Simulation summary

Task: estimate the rev-vdW-DF2//r2SCAN+rVV10 result for the reaction N(surface) + 3/2 Br2(g) → 3 Br(surface) + 1/2 N2(g) on originally adsorbate-free β-Si3N4(10-10) with 2.3 × 10¹⁴ N atoms/cm² each replaced by 3 Br (surface area of 1.32 nm² per cell) (remark: not checked against measurements; a rebuilt layer, which a real surface needn't reach).
Answer: mean energy of reaction for building up this coverage from zero -5.02 eV

Task: estimate the RPBE//r2SCAN+rVV10 result for the reaction N(surface) + O2(g) → 2 O(surface) + 1/2 N2(g) on cubic TaN(100) from a bare start, with 10.4 N per nm² substituted, each by 2 O (surface area of 0.77 nm² per cell) (remark: not checked against measurements; a rebuilt layer, which a real surface needn't reach; r2SCAN+rVV10's magnetism here may be an artefact; the slab may be too thin; the starting surface has a lower form).
Answer: mean energy of reaction for building up this coverage from zero -6.22 eV

Q: What does rev-vdW-DF2//r2SCAN+rVV10 give for the reaction 1/2 O2(g) → O(surface) on Ge(111) with a full H monolayer, one per outermost Ge, plus 1.6 adsorbed O per nm² (surface area of 1.25 nm² per cell) (remark: r2SCAN+rVV10 missed its lab check on metals)?
A: The mean energy of reaction for building up this coverage from zero is -2.52 eV and the coverage-averaged reaction energy, 0.8 nm⁻² → this coverage is -2.55 eV.

Q: What does rev-vdW-DF2//r2SCAN+rVV10 give for the reaction H(surface) + HF(g) → F(surface) + H2(g) on diamond(111), with one H on each top C atom, after replacing 4.6 H per nm² by F (surface area of 0.88 nm² per cell) (remark: r2SCAN+rVV10 missed its lab check on metals)?
A: The mean energy of reaction for building up this coverage from zero is 0.65 eV and the coverage-averaged reaction energy, 1.1 nm⁻² → this coverage is 0.66 eV.

Task: estimate the r2SCAN+rVV10 result for the reaction 1/2 F2(g) → F(surface) on ZrN(100) + 1.2 F/nm² (adsorbed on the bare surface) (surface area of 0.84 nm² per cell) (remark: not checked against measurements).
Answer: mean energy of reaction for building up this coverage from zero -5.27 eV

Task: estimate the rev-vdW-DF2//r2SCAN+rVV10 result for the reaction O(surface) + F2(g) → 2 F(surface) + 1/2 O2(g) on fluorinated hexagonal La2O3(0001) model with F, restructured, after 1.7 O per nm² were each replaced by 2 F (surface area of 1.20 nm² per cell) (remark: not checked against measurements).
Answer: mean energy of reaction for building up this coverage from zero -4.86 eV

Q: What does r2SCAN+rVV10 give for the reaction O(surface) + 2 HCl(g) → 2 Cl(surface) + H2O(g) on SrO-terminated (001) face of tetragonal SrTiO3, bare to begin with, after each of 5.0 O per nm² is replaced by 2 Cl (surface area of 1.21 nm² per cell) (remark: not checked against measurements; a rebuilt layer, which a real surface needn't reach)?
A: The mean energy of reaction for building up this coverage from zero is -2.52 eV and the coverage-averaged reaction energy, 2.5 nm⁻² → this coverage is -1.92 eV.

Q: What does rev-vdW-DF2//r2SCAN+rVV10 give for the reaction 1/2 Cl2(g) → Cl(surface) on Ru(10-10) + 13.1 Cl/nm² (adsorbed on the bare surface) (surface area of 0.92 nm² per cell) (remark: r2SCAN+rVV10 missed its lab check; a rebuilt layer, which a real surface needn't reach; r2SCAN+rVV10's magnetism here may be an artefact)?
A: The mean energy of reaction for building up this coverage from zero is -1.70 eV and the coverage-averaged reaction energy, 8.7 nm⁻² → this coverage is -0.38 eV.

Task: estimate the r2SCAN+rVV10 result for the reaction O(g) → O(surface) on Ta(110) + 9.8 O/nm² (adsorbed on the bare surface) (surface area of 0.92 nm² per cell) (remark: this method missed its lab check).
Answer: mean energy of reaction for building up this coverage from zero -8.00 eV

Q: What does RPBE//r2SCAN+rVV10 give for the reaction 1/2 N2(g) → N(surface) on initially bare Rh(100), after adsorbing 0.9 N per nm² (1.15 nm² cell) (remark: r2SCAN+rVV10 missed its lab check)?
A: The mean energy of reaction for building up this coverage from zero is -0.14 eV.

Task: estimate the HSE06//r2SCAN+rVV10 result for the reaction I(g) → I(surface) on InP(110) + 2.7 I/nm² (adsorbed on the bare surface) (surface area of 1.47 nm² per cell) (remark: r2SCAN+rVV10 missed its lab check on metals; a rebuilt layer, which a real surface needn't reach).
Answer: mean energy of reaction for building up this coverage from zero -2.21 eV

Task: estimate the RPBE//r2SCAN+rVV10 result for the reaction OH(surface) + HBr(g) → Br(surface) + H2O(g) on hydroxylated bixbyite Y2O3(111), with 3.1 bridging OH per nm², after replacing 3.1 OH per nm² by Br (1.94 nm² cell) (remark: not checked against measurements).
Answer: mean energy of reaction for building up this coverage from zero -0.56 eV and coverage-averaged reaction energy, 2.1 nm⁻² → this coverage -0.08 eV

Task: estimate the rev-vdW-DF2//r2SCAN+rVV10 result for the reaction HBr(g) → HBr(surface, split or whole) on initially bare 4H-SiC(11-20), after adsorbing 0.9 HBr per nm² (1.07 nm² cell) (remark: r2SCAN+rVV10 missed its lab check on metals).
Answer: mean energy of reaction for building up this coverage from zero -3.23 eV

Q: What does (RPA+rSE)@PBEsol//r2SCAN+rVV10 give for the reaction HF(g) → HF(surface, split or whole) on bare m-ZrO2(001) + 11.2 HF(ads)/nm² in a rearranged geometry (surface area of 1.07 nm² per cell) (remark: not checked against measurements; a rebuilt layer, which a real surface needn't reach; rSE may overbind here)?
A: The mean energy of reaction for building up this coverage from zero is -1.78 eV.

Q: What does r2SCAN+rVV10 give for the reaction NH2(surface) + 1/2 Br2(g) → Br(surface) + 1/2 N2(g) + H2(g) on (0001)-oriented GaN with NH2 (θ = 0.75) and NH3 (θ = 0.25) on separate top Ga atoms, after Br-for-NH2 substitution at an areal density of 8.6 × 10¹⁴ cm⁻² (surface area of 1.05 nm² per cell) (remark: not checked against measurements; a rebuilt layer, which a real surface needn't reach; the polar slab has an unscreened field)?
A: The mean energy of reaction for building up this coverage from zero is -0.16 eV.

Task: estimate the rev-vdW-DF2//r2SCAN+rVV10 result for the reaction O(g) → O(surface) on Ag(100) + 0.8 O/nm² (adsorbed on the bare surface) (surface area of 1.33 nm² per cell) (remark: r2SCAN+rVV10 missed its lab check).
Answer: mean energy of reaction for building up this coverage from zero -3.87 eV

Q: What does r2SCAN+rVV10 give for the reaction N(g) → N(surface) on Nb(110) + 9.8 N/nm² (adsorbed on the bare surface) (surface area of 0.92 nm² per cell) (remark: this method missed its lab check; a rebuilt layer, which a real surface needn't reach)?
A: The mean energy of reaction for building up this coverage from zero is -7.70 eV.

Q: What does RPBE//r2SCAN+rVV10 give for the reaction 1/2 I2(g) → I(surface) on TiN(100) + 5.6 I/nm² (adsorbed on the bare surface) (surface area of 0.71 nm² per cell) (remark: not checked against measurements)?
A: The mean energy of reaction for building up this coverage from zero is -1.07 eV and the coverage-averaged reaction energy, 2.8 nm⁻² → this coverage is -0.83 eV.

Task: estimate the RPBE//r2SCAN+rVV10 result for the reaction O(surface) + 2 HCl(g) → 2 Cl(surface) + H2O(g) on (0001)-oriented α-quartz SiO2 with 2 Cl in place of each of 4.9 O atoms per nm² of its originally bare, siloxane-bridged surface (surface area of 1.44 nm² per cell) (remark: not checked against measurements; a rebuilt layer, which a real surface needn't reach).
Answer: mean energy of reaction for building up this coverage from zero -0.12 eV and coverage-averaged reaction energy, 3.5 nm⁻² → this coverage 0.35 eV

Q: What does HSE06//r2SCAN+rVV10 give for the reaction O(surface) + 1/2 S2(g) → S(surface) + 1/2 O2(g) on S-substituted MgO(100) (8.5 O per nm² replaced, starting from the bare surface) (surface area of 1.41 nm² per cell) (remark: not checked against measurements; a rebuilt layer, which a real surface needn't reach)?
A: The mean energy of reaction for building up this coverage from zero is 2.34 eV.

Task: estimate the rev-vdW-DF2//r2SCAN+rVV10 result for the reaction O(surface) + H2S(g) → S(surface) + H2O(g) on initially bare amorphous Al2O3, after replacing 5.4 O per nm² by S (1.11 nm² cell) (remark: not checked against measurements; a rebuilt layer, which a real surface needn't reach; one patch of a glass that a learned potential made).
Answer: mean energy of reaction for building up this coverage from zero 0.53 eV and coverage-averaged reaction energy, 2.7 nm⁻² → this coverage 0.80 eV

Task: estimate the RPBE//r2SCAN+rVV10 result for the reaction 1/2 O2(g) → O(surface) on rearranged form of bare C54-TiSi2(001), after adsorbing 15.3 O per nm² (1.57 nm² cell) (remark: not checked against measurements; a rebuilt layer, which a real surface needn't reach).
Answer: mean energy of reaction for building up this coverage from zero -3.63 eV and coverage-averaged reaction energy, 11.5 nm⁻² → this coverage -3.94 eV

Q: What does HSE06//r2SCAN+rVV10 give for the reaction HBr(g) → HBr(surface, split or whole) on pristine Cu2O(111) after adsorption of 7.3 HBr/nm² (surface area of 1.24 nm² per cell) (remark: not checked against measurements; a rebuilt layer, which a real surface needn't reach)?
A: The mean energy of reaction for building up this coverage from zero is -1.62 eV and the coverage-averaged reaction energy, 4.8 nm⁻² → this coverage is -1.33 eV.

Task: estimate the r2SCAN+rVV10 result for the reaction H2S(g) → S(surface) + H2(g) on Mo(211) + 16.5 S/nm² (adsorbed on the bare surface) (surface area of 0.97 nm² per cell) (remark: this method missed its lab check; a rebuilt layer, which a real surface needn't reach; r2SCAN+rVV10's magnetism here may be an artefact).
Answer: mean energy of reaction for building up this coverage from zero -1.76 eV

Task: estimate the RPBE//r2SCAN+rVV10 result for the reaction HCl(g) → Cl(surface) + 1/2 H2(g) on initially bare Au(100), after adsorbing 11.9 Cl per nm² (1.34 nm² cell) (remark: r2SCAN+rVV10 missed its lab check; a rebuilt layer, which a real surface needn't reach).
Answer: mean energy of reaction for building up this coverage from zero 0.43 eV

Q: What does rev-vdW-DF2//r2SCAN+rVV10 give for the reaction HBr(g) → HBr(surface, split or whole) on pristine GaAs(110) after adsorption of 0.7 HBr/nm² (surface area of 1.35 nm² per cell) (remark: r2SCAN+rVV10 missed its lab check on metals)?
A: The mean energy of reaction for building up this coverage from zero is -1.26 eV.

Q: What does r2SCAN+rVV10 give for the reaction H2O(g) → O(surface) + H2(g) on Ir(111) + 3.9 O/nm² (adsorbed on the bare surface) (surface area of 0.76 nm² per cell) (remark: this method missed its lab check)?
A: The mean energy of reaction for building up this coverage from zero is 0.56 eV.

Q: What does rev-vdW-DF2//r2SCAN+rVV10 give for the reaction 1/2 Br2(g) → Br(surface) on initially bare Al(100), after adsorbing 12.6 Br per nm² (1.27 nm² cell) (remark: r2SCAN+rVV10 missed its lab check; a rebuilt layer, which a real surface needn't reach)?
A: The mean energy of reaction for building up this coverage from zero is -1.78 eV and the coverage-averaged reaction energy, 9.4 nm⁻² → this coverage is -1.66 eV.

Q: What does rev-vdW-DF2//r2SCAN+rVV10 give for the reaction HCl(g) → Cl(surface) + 1/2 H2(g) on Si(111)(2×2) + 3.9 Cl/nm², adsorbed on the bare adatom–rest-atom surface (surface area of 1.53 nm² per cell) (remark: r2SCAN+rVV10 missed its lab check on metals)?
A: The mean energy of reaction for building up this coverage from zero is -1.70 eV.

Task: estimate the r2SCAN+rVV10 result for the reaction 1/2 H2(g) → H(surface) on rutile SnO2(110), initially bare, after 9.3 H per nm² were adsorbed (surface area of 1.29 nm² per cell) (remark: not checked against measurements; a rebuilt layer, which a real surface needn't reach; sensitive to the slab's thickness).
Answer: mean energy of reaction for building up this coverage from zero -0.56 eV and coverage-averaged reaction energy, 6.2 nm⁻² → this coverage -0.33 eV

Q: What does rev-vdW-DF2//r2SCAN+rVV10 give for the reaction HF(g) → F(surface) + 1/2 H2(g) on Cu(100) + 1.0 F/nm² (adsorbed on the bare surface) (surface area of 1.01 nm² per cell) (remark: r2SCAN+rVV10 missed its lab check)?
A: The mean energy of reaction for building up this coverage from zero is -0.26 eV.

Q: What does HSE06//r2SCAN+rVV10 give for the reaction O(surface) + 2 HCl(g) → 2 Cl(surface) + H2O(g) on Cl-substituted m-WO3(001), initially bare, with 2.8 O per nm² removed and 2 Cl added for each (surface area of 1.08 nm² per cell) (remark: not checked against measurements)?
A: The mean energy of reaction for building up this coverage from zero is -0.11 eV and the coverage-averaged reaction energy, 1.8 nm⁻² → this coverage is -0.10 eV.